Computed values

We ran rev-vdW-DF2 on an ordered monolayer of the aminosilane C6H17NSi (O-H* + R-SiMe2(NMe2) → O-SiMe2R* + HNMe2, R = ethyl) on α-Al2O3(0001) hydroxylated to 15.3 bridge-bonded OH per nm² (surface density 2.04 molecules per nm², 2 in each cell) (remark: not checked against measurements) and found that its per-molecule reaction energy ΔE_r (from the uncoated surface and gaseous reactant, ΔE_r < 0 favorable) is -0.58 eV and its reaction energy per unit area relative to the uncoated surface and gas-phase molecules (negative = favorable) is -1.2 eV/nm².
We ran BEEF-vdW on rev-vdW-DF2 geometries on an ordered monolayer of the thiol C10H5F17S (R-SH → RS* + ½ H2, R = 1H,1H,2H,2H-perfluorodecyl) on clean Cu(100) (surface density 3.16 molecules per nm², 1 in each cell) (remark: not checked against measurements; without the metal adatoms that real thiolates bind) and found that its per-molecule reaction energy ΔE_r (from the uncoated surface and gaseous reactant, ΔE_r < 0 favorable) is -1.86 eV.
We ran r2SCAN+rVV10 on rev-vdW-DF2 geometries on an ordered monolayer of the phosphonic acid C12H27O3P (R-PO(OH)2 → RPO3H* + ½ H2, R = dodecyl) on bare Mo(110) (4.77 molecules per nm², 1 per cell) (remark: not checked against measurements) and found that its per-molecule reaction energy ΔE_r (from the uncoated surface and gaseous reactant, ΔE_r < 0 favorable) is -4.05 eV and its surface work function prior to functionalisation is 4.76 eV.
When an ordered monolayer of the thiol C18H38S (R-SH → RS* + H*, R = octadecyl, H* on a surface anion) on (001) face of bare monoclinic HfO2 (surface density 2.53 molecules per nm², 2 in each cell) is calculated with BEEF-vdW on rev-vdW-DF2 geometries (remark: not checked against measurements; includes a rearrangement of the surface), the per-molecule reaction energy ΔE_r (from the uncoated surface and gaseous reactant, ΔE_r < 0 favorable) is -2.17 eV.